Relaxed structures from a DFT study of the etch step (*C)3CH + HCl(g) → (*C)3CCl + H2(g) (HCl replacing H) on diamond(111), with one H on each top C atom

They can include metastable forms, forms that only their symmetry keeps from distorting, and reference structures, such as a clean host or a free molecule. Many lattices were held, and may come from another functional. Learned potentials proposed many of the starting structures, and made any amorphous part.

A slab (96 C, 1 Cl and 33 H atoms), relaxed in r2SCAN+rVV10 with the first 48 atoms held:
130
Lattice="10.0616 0 0 -5.0308 8.7136 0 0 0 22.5" pbc="T T F"
H 1.258 0.726 6
H 3.773 0.726 6
H 6.288 0.726 6
H 8.804 0.726 6
H 0 2.905 6
H 2.515 2.905 6
H 5.031 2.905 6
H 7.546 2.905 6
H -1.258 5.083 6
H 1.258 5.083 6
H 3.773 5.083 6
H 6.288 5.083 6
H -2.515 7.261 6
H 0 7.261 6
H 2.515 7.261 6
H 5.031 7.261 6
C 1.258 0.726 7.101
C 3.773 0.726 7.101
C 6.288 0.726 7.101
C 8.804 0.726 7.101
C 0 2.905 7.101
C 2.515 2.905 7.101
C 5.031 2.905 7.101
C 7.546 2.905 7.101
C -1.258 5.083 7.101
C 1.258 5.083 7.101
C 3.773 5.083 7.101
C 6.288 5.083 7.101
C -2.515 7.261 7.101
C 0 7.261 7.101
C 2.515 7.261 7.101
C 5.031 7.261 7.101
C 0 0 7.615
C 2.515 0 7.615
C 5.031 0 7.615
C 7.546 0 7.615
C -1.258 2.178 7.615
C 1.258 2.178 7.615
C 3.773 2.178 7.615
C 6.288 2.178 7.615
C -2.515 4.357 7.615
C 0 4.357 7.615
C 2.515 4.357 7.615
C 5.031 4.357 7.615
C -3.773 6.535 7.615
C -1.258 6.535 7.615
C 1.258 6.535 7.615
C 3.773 6.535 7.615
C 0 0 9.154
C 2.515 0 9.154
C 5.031 0 9.154
C 7.546 0 9.154
C -1.258 2.178 9.154
C 1.257 2.178 9.154
C 3.773 2.178 9.154
C 6.289 2.178 9.154
C -2.516 4.357 9.154
C 0 4.357 9.154
C 2.516 4.357 9.154
C 5.031 4.357 9.154
C -3.773 6.535 9.154
C -1.258 6.535 9.154
C 1.258 6.536 9.154
C 3.773 6.536 9.154
C 0 1.452 9.667
C 2.515 1.452 9.666
C 5.031 1.452 9.667
C 7.546 1.452 9.667
C -1.258 3.63 9.667
C 1.258 3.631 9.666
C 3.773 3.631 9.666
C 6.289 3.63 9.667
C -2.516 5.809 9.666
C 0 5.809 9.666
C 2.515 5.809 9.666
C 5.031 5.809 9.666
C -3.773 7.987 9.667
C -1.258 7.988 9.666
C 1.258 7.988 9.667
C 3.773 7.988 9.667
C 0 1.452 11.214
C 2.515 1.451 11.212
C 5.031 1.452 11.214
C 7.546 1.452 11.214
C -1.258 3.631 11.214
C 1.257 3.63 11.213
C 3.774 3.63 11.213
C 6.289 3.631 11.214
C -2.516 5.809 11.213
C -0.001 5.81 11.213
C 2.516 5.81 11.213
C 5.032 5.81 11.213
C -3.773 7.987 11.213
C -1.258 7.987 11.213
C 1.258 7.988 11.214
C 3.773 7.988 11.214
C 1.258 0.726 11.701
C 3.773 0.726 11.701
C 6.289 0.726 11.702
C 8.804 0.726 11.702
C 0 2.904 11.701
C 2.516 2.904 11.698
C 5.031 2.904 11.701
C 7.546 2.904 11.702
C -1.258 5.083 11.701
C 1.258 5.083 11.696
C 3.774 5.083 11.699
C 6.289 5.083 11.701
C -2.515 7.261 11.701
C 0 7.262 11.701
C 2.516 7.262 11.701
C 5.031 7.261 11.701
H 1.258 0.725 12.806
H 3.773 0.725 12.806
H 6.288 0.727 12.807
H 8.804 0.726 12.808
H 0 2.903 12.808
H 2.519 2.894 12.805
H 5.03 2.905 12.807
H 7.545 2.905 12.807
H -1.259 5.085 12.807
H 1.247 5.09 12.805
H 3.782 5.086 12.806
H 6.289 5.084 12.806
H -2.515 7.261 12.807
H -0.002 7.261 12.807
H 2.516 7.262 12.808
H 5.032 7.262 12.806
H 2.257 4.448 14.445
Cl 2.454 4.35 15.71

A slab (96 C, 1 Cl and 33 H atoms), relaxed in r2SCAN+rVV10 with the first 48 atoms held:
130
Lattice="10.0616 0 0 -5.0308 8.7136 0 0 0 22.5" pbc="T T F"
H 1.258 0.726 6
H 3.773 0.726 6
H 6.288 0.726 6
H 8.804 0.726 6
H 0 2.905 6
H 2.515 2.905 6
H 5.031 2.905 6
H 7.546 2.905 6
H -1.258 5.083 6
H 1.258 5.083 6
H 3.773 5.083 6
H 6.288 5.083 6
H -2.515 7.261 6
H 0 7.261 6
H 2.515 7.261 6
H 5.031 7.261 6
C 1.258 0.726 7.101
C 3.773 0.726 7.101
C 6.288 0.726 7.101
C 8.804 0.726 7.101
C 0 2.905 7.101
C 2.515 2.905 7.101
C 5.031 2.905 7.101
C 7.546 2.905 7.101
C -1.258 5.083 7.101
C 1.258 5.083 7.101
C 3.773 5.083 7.101
C 6.288 5.083 7.101
C -2.515 7.261 7.101
C 0 7.261 7.101
C 2.515 7.261 7.101
C 5.031 7.261 7.101
C 0 0 7.615
C 2.515 0 7.615
C 5.031 0 7.615
C 7.546 0 7.615
C -1.258 2.178 7.615
C 1.258 2.178 7.615
C 3.773 2.178 7.615
C 6.288 2.178 7.615
C -2.515 4.357 7.615
C 0 4.357 7.615
C 2.515 4.357 7.615
C 5.031 4.357 7.615
C -3.773 6.535 7.615
C -1.258 6.535 7.615
C 1.258 6.535 7.615
C 3.773 6.535 7.615
C 0 0 9.152
C 2.515 0 9.152
C 5.03 0 9.153
C 7.546 0 9.153
C -1.258 2.178 9.153
C 1.258 2.178 9.157
C 3.773 2.178 9.153
C 6.289 2.178 9.153
C -2.516 4.357 9.153
C -0.001 4.357 9.157
C 2.516 4.357 9.157
C 5.031 4.357 9.153
C -3.773 6.536 9.152
C -1.258 6.536 9.156
C 1.258 6.536 9.157
C 3.773 6.536 9.157
C -0.001 1.451 9.665
C 2.516 1.451 9.665
C 5.031 1.452 9.666
C 7.546 1.453 9.666
C -1.259 3.63 9.667
C 1.258 3.634 9.67
C 3.774 3.63 9.666
C 6.289 3.63 9.666
C -2.517 5.809 9.665
C 0.003 5.808 9.67
C 2.513 5.808 9.67
C 5.032 5.809 9.665
C -3.773 7.988 9.664
C -1.259 7.989 9.665
C 1.258 7.989 9.667
C 3.774 7.989 9.665
C -0.001 1.451 11.209
C 2.515 1.451 11.208
C 5.031 1.452 11.212
C 7.546 1.453 11.213
C -1.259 3.63 11.212
C 1.257 3.624 11.23
C 3.775 3.63 11.212
C 6.289 3.631 11.212
C -2.517 5.81 11.208
C -0.006 5.813 11.229
C 2.521 5.812 11.23
C 5.032 5.81 11.208
C -3.773 7.988 11.21
C -1.259 7.989 11.208
C 1.258 7.99 11.212
C 3.774 7.989 11.209
C 1.258 0.726 11.698
C 3.772 0.726 11.698
C 6.288 0.727 11.701
C 8.804 0.726 11.699
C -0.006 2.898 11.703
C 2.521 2.898 11.703
C 5.032 2.904 11.7
C 7.545 2.905 11.701
C -1.266 5.082 11.703
C 1.257 5.083 11.697
C 3.782 5.081 11.703
C 6.288 5.084 11.698
C -2.516 7.262 11.698
C -0.003 7.27 11.703
C 2.518 7.27 11.703
C 5.031 7.262 11.698
H 1.258 0.726 12.803
H 3.769 0.724 12.803
H 6.287 0.725 12.806
H 8.807 0.725 12.804
H -0.011 2.884 12.803
H 2.527 2.885 12.803
H 5.032 2.904 12.805
H 7.547 2.907 12.806
H -1.28 5.084 12.804
H 3.796 5.083 12.803
H 6.289 5.087 12.803
H -2.513 7.26 12.802
H -0.012 7.281 12.803
H 2.526 7.281 12.804
H 5.031 7.262 12.803
Cl 1.255 5.084 13.574
H -1.15 6.452 15.223
H -1.813 6.787 15.29

A slab (96 C, 1 Cl and 33 H atoms), relaxed in r2SCAN+rVV10 with the first 48 atoms held:
130
Lattice="10.0616 0 0 -5.0308 8.7136 0 0 0 22.5" pbc="T T F"
H 1.258 0.726 6
H 3.773 0.726 6
H 6.288 0.726 6
H 8.804 0.726 6
H 0 2.905 6
H 2.515 2.905 6
H 5.031 2.905 6
H 7.546 2.905 6
H -1.258 5.083 6
H 1.258 5.083 6
H 3.773 5.083 6
H 6.288 5.083 6
H -2.515 7.261 6
H 0 7.261 6
H 2.515 7.261 6
H 5.031 7.261 6
C 1.258 0.726 7.101
C 3.773 0.726 7.101
C 6.288 0.726 7.101
C 8.804 0.726 7.101
C 0 2.905 7.101
C 2.515 2.905 7.101
C 5.031 2.905 7.101
C 7.546 2.905 7.101
C -1.258 5.083 7.101
C 1.258 5.083 7.101
C 3.773 5.083 7.101
C 6.288 5.083 7.101
C -2.515 7.261 7.101
C 0 7.261 7.101
C 2.515 7.261 7.101
C 5.031 7.261 7.101
C 0 0 7.615
C 2.515 0 7.615
C 5.031 0 7.615
C 7.546 0 7.615
C -1.258 2.178 7.615
C 1.258 2.178 7.615
C 3.773 2.178 7.615
C 6.288 2.178 7.615
C -2.515 4.357 7.615
C 0 4.357 7.615
C 2.515 4.357 7.615
C 5.031 4.357 7.615
C -3.773 6.535 7.615
C -1.258 6.535 7.615
C 1.258 6.535 7.615
C 3.773 6.535 7.615
C 0.001 0 9.154
C 2.515 0 9.154
C 5.031 0 9.154
C 7.546 0.001 9.154
C -1.257 2.179 9.154
C 1.258 2.178 9.154
C 3.773 2.178 9.154
C 6.288 2.179 9.154
C -2.515 4.357 9.154
C 0 4.356 9.154
C 2.516 4.357 9.154
C 5.031 4.357 9.154
C -3.773 6.535 9.154
C -1.258 6.535 9.154
C 1.258 6.535 9.154
C 3.774 6.535 9.154
C 0 1.452 9.667
C 2.516 1.452 9.667
C 5.031 1.452 9.667
C 7.546 1.453 9.667
C -1.257 3.631 9.667
C 1.258 3.63 9.666
C 3.773 3.631 9.667
C 6.289 3.631 9.667
C -2.515 5.809 9.667
C 0 5.809 9.666
C 2.515 5.809 9.666
C 5.031 5.809 9.667
C -3.773 7.987 9.667
C -1.258 7.987 9.666
C 1.258 7.988 9.666
C 3.773 7.987 9.666
C 0 1.452 11.214
C 2.516 1.452 11.215
C 5.031 1.452 11.215
C 7.547 1.452 11.214
C -1.258 3.63 11.214
C 1.258 3.63 11.213
C 3.773 3.631 11.214
C 6.288 3.631 11.214
C -2.515 5.809 11.215
C -0.001 5.809 11.213
C 2.516 5.809 11.213
C 5.031 5.809 11.215
C -3.773 7.988 11.215
C -1.258 7.988 11.213
C 1.257 7.988 11.213
C 3.774 7.988 11.213
C 1.258 0.726 11.702
C 3.774 0.726 11.702
C 6.289 0.726 11.702
C 8.804 0.726 11.702
C 0 2.904 11.702
C 2.516 2.905 11.702
C 5.031 2.905 11.702
C 7.546 2.905 11.702
C -1.258 5.083 11.702
C 1.258 5.083 11.699
C 3.773 5.083 11.702
C 6.289 5.083 11.702
C -2.516 7.261 11.702
C 0 7.261 11.698
C 2.516 7.262 11.697
C 5.031 7.262 11.702
H 1.257 0.726 12.808
H 3.773 0.725 12.808
H 6.289 0.726 12.809
H 8.804 0.726 12.808
H 0.001 2.905 12.808
H 2.515 2.905 12.808
H 5.031 2.905 12.808
H 7.546 2.905 12.808
H -1.257 5.083 12.809
H 1.257 5.074 12.806
H 3.772 5.083 12.809
H 6.289 5.082 12.808
H -2.515 7.261 12.808
H -0.01 7.265 12.806
H 2.526 7.267 12.806
H 5.031 7.263 12.809
H 1.284 6.663 14.439
Cl 1.181 6.523 15.71

A slab (96 C, 1 Cl and 33 H atoms), relaxed in r2SCAN+rVV10 with the first 48 atoms held:
130
Lattice="10.0616 0 0 -5.0308 8.7136 0 0 0 22.5" pbc="T T F"
H 1.258 0.726 6
H 3.773 0.726 6
H 6.288 0.726 6
H 8.804 0.726 6
H 0 2.905 6
H 2.515 2.905 6
H 5.031 2.905 6
H 7.546 2.905 6
H -1.258 5.083 6
H 1.258 5.083 6
H 3.773 5.083 6
H 6.288 5.083 6
H -2.515 7.261 6
H 0 7.261 6
H 2.515 7.261 6
H 5.031 7.261 6
C 1.258 0.726 7.101
C 3.773 0.726 7.101
C 6.288 0.726 7.101
C 8.804 0.726 7.101
C 0 2.905 7.101
C 2.515 2.905 7.101
C 5.031 2.905 7.101
C 7.546 2.905 7.101
C -1.258 5.083 7.101
C 1.258 5.083 7.101
C 3.773 5.083 7.101
C 6.288 5.083 7.101
C -2.515 7.261 7.101
C 0 7.261 7.101
C 2.515 7.261 7.101
C 5.031 7.261 7.101
C 0 0 7.615
C 2.515 0 7.615
C 5.031 0 7.615
C 7.546 0 7.615
C -1.258 2.178 7.615
C 1.258 2.178 7.615
C 3.773 2.178 7.615
C 6.288 2.178 7.615
C -2.515 4.357 7.615
C 0 4.357 7.615
C 2.515 4.357 7.615
C 5.031 4.357 7.615
C -3.773 6.535 7.615
C -1.258 6.535 7.615
C 1.258 6.535 7.615
C 3.773 6.535 7.615
C 0 0 9.154
C 2.516 0 9.154
C 5.031 0 9.154
C 7.546 0 9.154
C -1.258 2.178 9.154
C 1.258 2.178 9.154
C 3.773 2.178 9.154
C 6.289 2.179 9.154
C -2.515 4.357 9.154
C 0 4.357 9.154
C 2.516 4.357 9.154
C 5.031 4.357 9.154
C -3.773 6.535 9.154
C -1.258 6.535 9.154
C 1.258 6.535 9.154
C 3.773 6.535 9.154
C 0 1.452 9.665
C 2.516 1.452 9.667
C 5.031 1.452 9.667
C 7.546 1.453 9.667
C -1.258 3.631 9.665
C 1.258 3.631 9.666
C 3.773 3.631 9.667
C 6.289 3.631 9.666
C -2.515 5.809 9.666
C 0 5.809 9.666
C 2.515 5.809 9.666
C 5.031 5.809 9.667
C -3.773 7.987 9.667
C -1.257 7.988 9.667
C 1.258 7.988 9.667
C 3.773 7.988 9.667
C 0 1.451 11.212
C 2.516 1.452 11.214
C 5.031 1.452 11.214
C 7.546 1.452 11.214
C -1.258 3.63 11.213
C 1.259 3.631 11.213
C 3.773 3.631 11.214
C 6.288 3.631 11.214
C -2.516 5.81 11.213
C 0 5.81 11.213
C 2.516 5.81 11.213
C 5.031 5.809 11.214
C -3.773 7.987 11.214
C -1.258 7.987 11.214
C 1.258 7.988 11.214
C 3.773 7.988 11.214
C 1.258 0.726 11.701
C 3.773 0.726 11.702
C 6.289 0.726 11.702
C 8.804 0.726 11.702
C 0.001 2.904 11.696
C 2.516 2.904 11.701
C 5.031 2.905 11.702
C 7.546 2.904 11.701
C -1.258 5.083 11.697
C 1.258 5.083 11.699
C 3.773 5.083 11.702
C 6.288 5.083 11.702
C -2.515 7.262 11.702
C 0 7.261 11.701
C 2.515 7.262 11.702
C 5.031 7.261 11.702
H 1.257 0.726 12.808
H 3.773 0.726 12.808
H 6.288 0.727 12.808
H 8.806 0.729 12.808
H 0.004 2.892 12.804
H 2.515 2.905 12.808
H 5.031 2.904 12.808
H 7.545 2.904 12.808
H -1.266 5.091 12.805
H 1.262 5.086 12.807
H 3.772 5.083 12.808
H 6.289 5.083 12.808
H -2.515 7.261 12.808
H 0 7.261 12.808
H 2.515 7.262 12.808
H 5.031 7.262 12.809
H -0.268 4.152 14.451
Cl -0.278 4.039 15.729

A slab (96 C, 1 Cl and 33 H atoms), relaxed in r2SCAN+rVV10 with the first 48 atoms held:
130
Lattice="10.0616 0 0 -5.0308 8.7136 0 0 0 22.5" pbc="T T F"
H 1.258 0.726 6
H 3.773 0.726 6
H 6.288 0.726 6
H 8.804 0.726 6
H 0 2.905 6
H 2.515 2.905 6
H 5.031 2.905 6
H 7.546 2.905 6
H -1.258 5.083 6
H 1.258 5.083 6
H 3.773 5.083 6
H 6.288 5.083 6
H -2.515 7.261 6
H 0 7.261 6
H 2.515 7.261 6
H 5.031 7.261 6
C 1.258 0.726 7.101
C 3.773 0.726 7.101
C 6.288 0.726 7.101
C 8.804 0.726 7.101
C 0 2.905 7.101
C 2.515 2.905 7.101
C 5.031 2.905 7.101
C 7.546 2.905 7.101
C -1.258 5.083 7.101
C 1.258 5.083 7.101
C 3.773 5.083 7.101
C 6.288 5.083 7.101
C -2.515 7.261 7.101
C 0 7.261 7.101
C 2.515 7.261 7.101
C 5.031 7.261 7.101
C 0 0 7.615
C 2.515 0 7.615
C 5.031 0 7.615
C 7.546 0 7.615
C -1.258 2.178 7.615
C 1.258 2.178 7.615
C 3.773 2.178 7.615
C 6.288 2.178 7.615
C -2.515 4.357 7.615
C 0 4.357 7.615
C 2.515 4.357 7.615
C 5.031 4.357 7.615
C -3.773 6.535 7.615
C -1.258 6.535 7.615
C 1.258 6.535 7.615
C 3.773 6.535 7.615
C 0 0 9.154
C 2.515 0 9.154
C 5.031 0 9.154
C 7.546 0 9.154
C -1.258 2.178 9.154
C 1.258 2.178 9.154
C 3.773 2.178 9.154
C 6.288 2.178 9.154
C -2.516 4.357 9.154
C 0 4.357 9.154
C 2.516 4.357 9.154
C 5.031 4.357 9.154
C -3.773 6.535 9.154
C -1.258 6.535 9.154
C 1.258 6.535 9.154
C 3.773 6.535 9.154
C 0 1.452 9.666
C 2.515 1.452 9.666
C 5.031 1.452 9.666
C 7.546 1.452 9.666
C -1.258 3.63 9.666
C 1.258 3.631 9.665
C 3.773 3.631 9.666
C 6.288 3.631 9.666
C -2.516 5.809 9.666
C 0 5.809 9.666
C 2.515 5.809 9.665
C 5.031 5.809 9.666
C -3.773 7.987 9.667
C -1.258 7.988 9.666
C 1.258 7.988 9.666
C 3.773 7.988 9.666
C 0 1.452 11.214
C 2.515 1.452 11.213
C 5.031 1.452 11.213
C 7.546 1.452 11.213
C -1.258 3.63 11.213
C 1.258 3.63 11.213
C 3.773 3.631 11.213
C 6.288 3.631 11.213
C -2.516 5.809 11.213
C -0.001 5.809 11.214
C 2.516 5.81 11.213
C 5.031 5.809 11.213
C -3.773 7.987 11.214
C -1.258 7.988 11.213
C 1.258 7.988 11.213
C 3.773 7.988 11.214
C 1.258 0.726 11.702
C 3.773 0.726 11.701
C 6.289 0.727 11.701
C 8.804 0.726 11.701
C 0 2.905 11.701
C 2.516 2.904 11.701
C 5.031 2.904 11.701
C 7.546 2.904 11.7
C -1.259 5.082 11.7
C 1.258 5.083 11.695
C 3.773 5.083 11.701
C 6.289 5.083 11.701
C -2.515 7.261 11.702
C 0 7.263 11.699
C 2.515 7.262 11.701
C 5.031 7.261 11.702
H 1.258 0.726 12.808
H 3.773 0.725 12.807
H 6.289 0.729 12.806
H 8.803 0.727 12.807
H 0 2.905 12.808
H 2.516 2.904 12.807
H 5.031 2.905 12.807
H 7.544 2.903 12.806
H -1.267 5.08 12.806
H 1.27 5.076 12.805
H 3.774 5.083 12.807
H 6.29 5.083 12.807
H -2.513 7.26 12.808
H -0.002 7.271 12.806
H 2.515 7.262 12.808
H 5.031 7.261 12.808
H 0.297 5.633 14.476
Cl -0.125 5.825 15.672

A slab (96 C, 1 Cl and 33 H atoms), relaxed in r2SCAN+rVV10 with the first 48 atoms held:
130
Lattice="10.0616 0 0 -5.0308 8.7136 0 0 0 22.5" pbc="T T F"
H 1.258 0.726 6
H 3.773 0.726 6
H 6.288 0.726 6
H 8.804 0.726 6
H 0 2.905 6
H 2.515 2.905 6
H 5.031 2.905 6
H 7.546 2.905 6
H -1.258 5.083 6
H 1.258 5.083 6
H 3.773 5.083 6
H 6.288 5.083 6
H -2.515 7.261 6
H 0 7.261 6
H 2.515 7.261 6
H 5.031 7.261 6
C 1.258 0.726 7.101
C 3.773 0.726 7.101
C 6.288 0.726 7.101
C 8.804 0.726 7.101
C 0 2.905 7.101
C 2.515 2.905 7.101
C 5.031 2.905 7.101
C 7.546 2.905 7.101
C -1.258 5.083 7.101
C 1.258 5.083 7.101
C 3.773 5.083 7.101
C 6.288 5.083 7.101
C -2.515 7.261 7.101
C 0 7.261 7.101
C 2.515 7.261 7.101
C 5.031 7.261 7.101
C 0 0 7.615
C 2.515 0 7.615
C 5.031 0 7.615
C 7.546 0 7.615
C -1.258 2.178 7.615
C 1.258 2.178 7.615
C 3.773 2.178 7.615
C 6.288 2.178 7.615
C -2.515 4.357 7.615
C 0 4.357 7.615
C 2.515 4.357 7.615
C 5.031 4.357 7.615
C -3.773 6.535 7.615
C -1.258 6.535 7.615
C 1.258 6.535 7.615
C 3.773 6.535 7.615
C 0.001 0 9.152
C 2.515 0 9.152
C 5.031 0 9.153
C 7.546 0 9.153
C -1.258 2.178 9.153
C 1.258 2.178 9.156
C 3.773 2.178 9.153
C 6.289 2.178 9.153
C -2.516 4.357 9.153
C 0 4.356 9.157
C 2.516 4.356 9.157
C 5.031 4.357 9.153
C -3.773 6.536 9.152
C -1.258 6.535 9.156
C 1.258 6.536 9.157
C 3.774 6.535 9.156
C 0 1.451 9.664
C 2.516 1.451 9.664
C 5.031 1.452 9.666
C 7.546 1.452 9.666
C -1.259 3.63 9.667
C 1.258 3.634 9.67
C 3.774 3.63 9.667
C 6.289 3.63 9.666
C -2.517 5.809 9.665
C 0.003 5.807 9.67
C 2.513 5.807 9.67
C 5.032 5.809 9.665
C -3.773 7.987 9.664
C -1.258 7.988 9.664
C 1.258 7.989 9.666
C 3.774 7.988 9.664
C 0 1.45 11.208
C 2.516 1.45 11.208
C 5.031 1.452 11.212
C 7.546 1.452 11.212
C -1.259 3.63 11.212
C 1.258 3.624 11.229
C 3.775 3.63 11.212
C 6.289 3.63 11.213
C -2.517 5.809 11.208
C -0.006 5.812 11.229
C 2.522 5.812 11.229
C 5.033 5.809 11.208
C -3.773 7.988 11.21
C -1.259 7.988 11.208
C 1.258 7.99 11.212
C 3.775 7.988 11.208
C 1.258 0.726 11.697
C 3.772 0.725 11.697
C 6.289 0.727 11.7
C 8.805 0.725 11.697
C -0.005 2.898 11.703
C 2.521 2.898 11.703
C 5.031 2.904 11.7
C 7.546 2.904 11.7
C -1.266 5.082 11.703
C 1.258 5.082 11.698
C 3.782 5.082 11.703
C 6.289 5.083 11.698
C -2.516 7.262 11.697
C -0.003 7.27 11.703
C 2.519 7.27 11.703
C 5.032 7.261 11.697
H 1.258 0.729 12.801
H 3.769 0.724 12.803
H 6.289 0.727 12.805
H 8.808 0.724 12.803
H -0.011 2.885 12.804
H 2.526 2.885 12.804
H 5.029 2.904 12.806
H 7.55 2.904 12.806
H -1.281 5.084 12.804
H 3.796 5.084 12.803
H 6.289 5.086 12.803
H -2.516 7.262 12.803
H -0.012 7.281 12.803
H 2.527 7.281 12.803
H 5.032 7.262 12.803
Cl 1.258 5.08 13.574
H 1.259 2.29 15.211
H 1.253 1.547 15.275

A slab (96 C, 1 Cl and 33 H atoms), relaxed in r2SCAN+rVV10 with the first 48 atoms held:
130
Lattice="10.0616 0 0 -5.0308 8.7136 0 0 0 22.5" pbc="T T F"
H 1.258 0.726 6
H 3.773 0.726 6
H 6.288 0.726 6
H 8.804 0.726 6
H 0 2.905 6
H 2.515 2.905 6
H 5.031 2.905 6
H 7.546 2.905 6
H -1.258 5.083 6
H 1.258 5.083 6
H 3.773 5.083 6
H 6.288 5.083 6
H -2.515 7.261 6
H 0 7.261 6
H 2.515 7.261 6
H 5.031 7.261 6
C 1.258 0.726 7.101
C 3.773 0.726 7.101
C 6.288 0.726 7.101
C 8.804 0.726 7.101
C 0 2.905 7.101
C 2.515 2.905 7.101
C 5.031 2.905 7.101
C 7.546 2.905 7.101
C -1.258 5.083 7.101
C 1.258 5.083 7.101
C 3.773 5.083 7.101
C 6.288 5.083 7.101
C -2.515 7.261 7.101
C 0 7.261 7.101
C 2.515 7.261 7.101
C 5.031 7.261 7.101
C 0 0 7.615
C 2.515 0 7.615
C 5.031 0 7.615
C 7.546 0 7.615
C -1.258 2.178 7.615
C 1.258 2.178 7.615
C 3.773 2.178 7.615
C 6.288 2.178 7.615
C -2.515 4.357 7.615
C 0 4.357 7.615
C 2.515 4.357 7.615
C 5.031 4.357 7.615
C -3.773 6.535 7.615
C -1.258 6.535 7.615
C 1.258 6.535 7.615
C 3.773 6.535 7.615
C 0 0 9.154
C 2.516 0 9.154
C 5.031 0 9.154
C 7.546 0 9.154
C -1.258 2.179 9.154
C 1.258 2.178 9.154
C 3.773 2.178 9.154
C 6.289 2.179 9.154
C -2.515 4.357 9.154
C 0 4.357 9.154
C 2.515 4.357 9.154
C 5.031 4.356 9.154
C -3.773 6.535 9.154
C -1.258 6.535 9.154
C 1.258 6.535 9.154
C 3.773 6.535 9.154
C 0 1.452 9.667
C 2.516 1.452 9.667
C 5.031 1.452 9.667
C 7.546 1.452 9.667
C -1.257 3.631 9.667
C 1.258 3.631 9.667
C 3.773 3.631 9.666
C 6.289 3.631 9.667
C -2.515 5.809 9.667
C 0 5.809 9.667
C 2.515 5.809 9.666
C 5.031 5.809 9.666
C -3.773 7.987 9.666
C -1.258 7.987 9.667
C 1.258 7.988 9.666
C 3.773 7.988 9.666
C 0 1.452 11.214
C 2.516 1.452 11.214
C 5.031 1.452 11.214
C 7.546 1.452 11.214
C -1.258 3.631 11.214
C 1.258 3.631 11.214
C 3.773 3.63 11.213
C 6.288 3.63 11.214
C -2.515 5.809 11.214
C 0 5.809 11.214
C 2.515 5.809 11.213
C 5.031 5.809 11.213
C -3.772 7.988 11.213
C -1.258 7.987 11.214
C 1.257 7.988 11.213
C 3.773 7.988 11.213
C 1.258 0.726 11.702
C 3.773 0.726 11.702
C 6.289 0.726 11.702
C 8.804 0.726 11.702
C 0 2.905 11.702
C 2.516 2.905 11.702
C 5.031 2.905 11.702
C 7.546 2.905 11.702
C -1.258 5.083 11.702
C 1.257 5.083 11.702
C 3.773 5.083 11.699
C 6.289 5.083 11.702
C -2.515 7.261 11.702
C 0 7.261 11.702
C 2.515 7.262 11.697
C 5.031 7.261 11.697
H 1.258 0.726 12.808
H 3.773 0.726 12.808
H 6.288 0.726 12.808
H 8.804 0.727 12.808
H 0.001 2.905 12.808
H 2.516 2.906 12.808
H 5.03 2.905 12.808
H 7.546 2.904 12.808
H -1.258 5.082 12.808
H 1.258 5.083 12.808
H 3.772 5.074 12.806
H 6.289 5.082 12.808
H -2.516 7.261 12.808
H 0.001 7.261 12.808
H 2.505 7.266 12.805
H 5.04 7.266 12.806
H 3.793 6.657 14.439
Cl 3.689 6.488 15.706

A slab (96 C, 1 Cl and 33 H atoms), relaxed in r2SCAN+rVV10 with the first 48 atoms held:
130
Lattice="10.0616 0 0 -5.0308 8.7136 0 0 0 22.5" pbc="T T F"
H 1.258 0.726 6
H 3.773 0.726 6
H 6.288 0.726 6
H 8.804 0.726 6
H 0 2.905 6
H 2.515 2.905 6
H 5.031 2.905 6
H 7.546 2.905 6
H -1.258 5.083 6
H 1.258 5.083 6
H 3.773 5.083 6
H 6.288 5.083 6
H -2.515 7.261 6
H 0 7.261 6
H 2.515 7.261 6
H 5.031 7.261 6
C 1.258 0.726 7.101
C 3.773 0.726 7.101
C 6.288 0.726 7.101
C 8.804 0.726 7.101
C 0 2.905 7.101
C 2.515 2.905 7.101
C 5.031 2.905 7.101
C 7.546 2.905 7.101
C -1.258 5.083 7.101
C 1.258 5.083 7.101
C 3.773 5.083 7.101
C 6.288 5.083 7.101
C -2.515 7.261 7.101
C 0 7.261 7.101
C 2.515 7.261 7.101
C 5.031 7.261 7.101
C 0 0 7.615
C 2.515 0 7.615
C 5.031 0 7.615
C 7.546 0 7.615
C -1.258 2.178 7.615
C 1.258 2.178 7.615
C 3.773 2.178 7.615
C 6.288 2.178 7.615
C -2.515 4.357 7.615
C 0 4.357 7.615
C 2.515 4.357 7.615
C 5.031 4.357 7.615
C -3.773 6.535 7.615
C -1.258 6.535 7.615
C 1.258 6.535 7.615
C 3.773 6.535 7.615
C 0 0 9.155
C 2.515 0 9.154
C 5.031 0 9.154
C 7.546 0.001 9.154
C -1.257 2.178 9.154
C 1.258 2.178 9.154
C 3.773 2.178 9.154
C 6.288 2.179 9.154
C -2.515 4.357 9.154
C 0 4.357 9.154
C 2.516 4.357 9.154
C 5.031 4.357 9.154
C -3.773 6.535 9.154
C -1.258 6.535 9.154
C 1.258 6.535 9.154
C 3.773 6.535 9.154
C 0 1.452 9.667
C 2.516 1.452 9.667
C 5.031 1.452 9.667
C 7.546 1.453 9.667
C -1.257 3.631 9.666
C 1.258 3.63 9.666
C 3.773 3.631 9.667
C 6.288 3.631 9.667
C -2.516 5.809 9.666
C 0 5.809 9.666
C 2.516 5.809 9.666
C 5.031 5.809 9.667
C -3.773 7.987 9.667
C -1.258 7.987 9.666
C 1.258 7.988 9.666
C 3.773 7.987 9.667
C 0 1.452 11.215
C 2.516 1.452 11.215
C 5.031 1.452 11.214
C 7.547 1.452 11.214
C -1.258 3.63 11.213
C 1.258 3.63 11.213
C 3.773 3.631 11.214
C 6.288 3.631 11.214
C -2.516 5.809 11.214
C 0 5.809 11.214
C 2.516 5.81 11.213
C 5.031 5.809 11.215
C -3.773 7.988 11.215
C -1.258 7.988 11.214
C 1.258 7.988 11.213
C 3.774 7.988 11.214
C 1.258 0.726 11.702
C 3.774 0.726 11.702
C 6.289 0.726 11.702
C 8.804 0.726 11.702
C 0 2.905 11.701
C 2.516 2.905 11.702
C 5.031 2.905 11.702
C 7.546 2.905 11.702
C -1.258 5.082 11.699
C 1.259 5.083 11.697
C 3.773 5.083 11.701
C 6.289 5.082 11.702
C -2.515 7.261 11.702
C 0 7.262 11.698
C 2.515 7.262 11.701
C 5.031 7.262 11.703
H 1.257 0.726 12.808
H 3.773 0.726 12.809
H 6.289 0.726 12.808
H 8.803 0.726 12.808
H 0.001 2.905 12.808
H 2.515 2.906 12.809
H 5.031 2.905 12.808
H 7.546 2.905 12.808
H -1.266 5.078 12.807
H 1.268 5.076 12.805
H 3.772 5.083 12.808
H 6.29 5.082 12.808
H -2.516 7.26 12.808
H 0 7.271 12.807
H 2.516 7.262 12.808
H 5.031 7.263 12.809
H 0.148 5.819 14.503
Cl 0.032 5.635 15.766
